First-principles data

formula, symmetry, system, expt., functional, remark, E_form [eV atom⁻¹]
ordered W0.5Mo0.5S2, -, nanosheet, -, PET-OMat-S (machine-learned potential), -, -0.87
ZrSSe, C2/m, -, -, PBE+D3(BJ), -, -1.50
Sb2Se3, C2/m, -, Sb2Se3 (Pnma): formation enthalpy -0.26678 eV/atom (298.15 K), r2SCAN+D3(BJ), doubtful: it includes the strain energy of another functional's geometry, -0.25
Hf2TiO6, I4/mmm, -, -, GGA-PBEsol, -, -3.36